First-principles data

MACE-MPA-0 (machine-learned potential) gives a (311)-oriented Ir3V surface (space group Pm-3m, cubic) (3.4 Å thick layer) a surface energy of 2.90 J/m².

r2SCAN predicts that CaNbRu3Ta (space group I4/mmm, tetragonal) has a volume of 17.2 Å³ per atom.

r²SCAN+D3(BJ) gives a (0001)-oriented α-gallium sesquioxide surface (space group R-3c, rhombohedral) (9.0 Å thick layer) an ionization energy of 7.06 eV.

N12 gives the (110) surface of Ag2Sn3Se8 (space group C2/m) (13.0 Å film) a calculated band gap of 0.54 eV.

LDA gives ordered NbSe0.25S1.75 (space group P3m1, trigonal) (remark: doubtful: it includes the strain energy of another functional's geometry) a formation energy of -1.11 eV per atom.

r²SCAN+rVV10 gives Al-site Mn (MnAl) in Al2Ru (space group I4/mmm, tetragonal) (1 out of 32) a substitution energy of 1.04 eV.

PBEsol gives a neutral Co-on-Ni antisite in Fe4Co3Ni (space group Pmmm) (32-atom cell) a density of states within about 0.4 eV of the Fermi level of 0.950 states/eV per atom, a spin polarisation near the Fermi level of -67.33 %, a net spin moment of the cell of 67.77 μB and a largest spin moment on one atom of 2.744 μB.

PBEsol gives F6LiRbRu (space group P312, trigonal) a largest spin moment on one atom of 1.271 μB.

B1WC predicts that Fe2K6O5 (space group Cm, monoclinic) has a calculated widest gap near the Fermi level of 2.702 eV, a calculated gap between filled and empty levels of 2.702 eV and a largest spin moment on one atom of 3.473 μB.

HSE06 predicts that NbO-type tungsten mononitride has a density of states within about 0.4 eV of the Fermi level of 0.201 states/eV per atom.

LDA predicts that a neutral missing N atom (VN) (site 1 of 3) in AsGa6N3P2 (space group Pm, monoclinic) (24-atom supercell, elemental reference states) (remark: doubtful: it includes the strain energy of another functional's geometry) has a formation energy of 2.63 eV.

PBEsol predicts that Mo2Si8VW (space group Cmm2, orthorhombic) has a calculated band gap of 0.00 eV.

HSE06 gives Rh2SnTi (space group I4/mmm, tetragonal) a density of states within about 0.2 eV of the Fermi level of 0.120 states/eV per atom.

r2SCAN gives NbPd4Pt (space group Cmmm, orthorhombic) a lattice constant a of 3.939 Å, a lattice constant b of 11.72 Å, a lattice constant c of 3.974 Å, a density of 12.92 g/cm³, a mean distance to the nearest neighbour of 2.739 Å and a mean distance from Pd to its 12 nearest neighbours of 2.797 Å.

r²SCAN+D3(BJ)-ATM gives Mo13Nb3 (space group Pm-3m, cubic) a volume of 15.9 Å³ per atom.

r²SCAN-L gives a neutral interstitial N atom (N_i) in FeGa2Zr6 (space group P-62m, hexagonal) (27-atom supercell) a density of states within about 0.4 eV of the Fermi level of 0.976 states/eV per atom.

HSE06 predicts that the (101) surface of AgCu5Zn4 (space group P4/mmm) (8.6 Å film) (remark: doubtful: it includes the strain energy of another functional's geometry) has a surface energy of 1.33 J/m².

HISS predicts that a (110)-oriented Mn4MoV5 surface (space group P4/mmm, tetragonal) (8.1 Å thick layer) (remark: doubtful: it includes the strain energy of another functional's geometry) has a surface energy of 3.73 J/m².

HSE03 predicts that a (001)-oriented AgBiSr surface (space group P4/nmm, tetragonal) (7.5 Å thick layer) has an ionization energy of 2.41 eV.

r2SCAN gives Cu-site Sn (SnCu) (site 2 of 2) in orthorhombic AsCu3S4 (1 out of 12) (remark: doubtful: it includes the strain energy of another functional's geometry) a substitution energy of 1.27 eV.

TM gives a neutral missing Si atom (VSi) (site 3 of 3) in GaLa2Rh3Si4 (space group P-4m2, tetragonal) (30-atom supercell) a density of states within about 0.4 eV of the Fermi level of 0.595 states/eV per atom.

PET-OMat-S (machine-learned potential) gives Ag4AlGa3Te8 (space group P1, triclinic) a transverse speed of sound in a polycrystal of 1.579 km/s and an elastic Debye temperature of 167.2 K.

PET-MAD-S 1.6 (machine-learned potential) predicts that a neutral S-on-Zr antisite (SZr) in Hf2NbS10Zr2 (space group P-3m1, trigonal) (45-atom supercell, elemental reference states) (remark: doubtful: it includes the strain energy of another functional's geometry) has a formation energy of 7.04 eV.

r2SCAN predicts that In-site Cd (CdIn) (site 1 of 2) in AuIn3Mg12 (space group P4/mmm, tetragonal) (1 out of 6) has a lattice constant a of 4.409 Å, a lattice constant c of 17.52 Å, a mean distance from the doped site to its 12 nearest neighbours of 3.129 Å and a change in volume per atom of -0.404 %.